tetragonal Ag₉Zn₂Al intermetallic (P4/mmm, No. 123), neutral Ag antisite on the Zn site (AgZn), cell size N_atoms = 24 by DFT (LDA) → mean density of states in a window of roughly ±0.4 eV centred on EF 0.280 states/eV per atom
trigonal sodium strontium lanthanum bromide NaSrLaBr₆ (P3, No. 143), neutral interstitial H (Hᵢ), cell size N_atoms = 27 by r²SCAN+D3(BJ) → total spin magnetic moment of the cell 1 Bohr magnetons, largest on-site spin moment 0.583 Bohr magnetons
Rh4Zn3Sb (I4/mmm), (100) surface, 8.6 Å film by r²SCAN+D3(BJ) → mean density of states in a window of roughly ±0.2 eV centred on EF 0.451 states/eV per atom
tetragonal La₄SbTe₇ (P4̄m2, No. 115), substitutional Se impurity at the Te site (SeTe) (site 2 of 5), 1 in every 14 substituted by WC (remark: doubtful) → mean density of states in a window of roughly ±0.4 eV centred on EF 0.210 states/eV per atom